Calculations on AgBi₂PdO₆ (space group R3) with r²SCAN yield a magnetisation μ0M of 0.079 T and a degree of spin polarisation at the Fermi energy of 2 %. With r²SCAN+rVV10, we obtain for C8H8N6NiS2 (space group P21/c) a magnetisation μ0M of 0.085 T. With r²SCAN, we obtain for Sc₂Ni₈P (space group Amm2) a magnetisation μ0M of 0.097 T and a degree of spin polarisation at the Fermi energy of -17 %. Calculations on HfTiNi₂Ge₄ (space group P4mm) with r²SCAN yield a magnetisation μ0M of 0.11 T and a degree of spin polarisation at the Fermi energy of 10 %. With r²SCAN+U, we obtain for CaCuMg₆O₈ (space group P4/mmm) a magnetisation μ0M of 0.073 T and a degree of spin polarisation at the Fermi energy of -100 %. With r²SCAN, we obtain for Na₂PbPuF₈ (space group Pmmm) a magnetisation μ0M of 0.26 T. Calculations on Pa3Pu2O9 (space group I-4m2) with r²SCAN+U yield a magnetisation μ0M of 0.74 T and a degree of spin polarisation at the Fermi energy of 97 %. With r²SCAN, we obtain for Ba₂In (space group Pnma) a magnetisation μ0M of 0.044 T and a degree of spin polarisation at the Fermi energy of -17 %. With r²SCAN+rVV10, we obtain for K₃Ce₂NpSe₆ (space group C2/m) a magnetisation μ0M of 0.19 T. Calculations on Nb₆CoAl (space group Pm-3) with r²SCAN yield a magnetisation μ0M of 0.093 T and a degree of spin polarisation at the Fermi energy of 34 %. With r²SCAN+U, we obtain for TlMnF₄ (space group C2/c) a magnetisation μ0M of 0.51 T. With r²SCAN, we obtain for MnPt5Au2 (space group I4/mmm) a magnetisation μ0M of 0.52 T and a degree of spin polarisation at the Fermi energy of -2 %.